DFT results

| Crystal | Symmetry | Method | Incompressibility [GPa] |
|---|---|---|---|
| HgGaAlSiAs4 | P-421m | r2SCAN+rVV10 | 74 |
| Au2InGaTe4 | I222 | r2SCAN | 16 |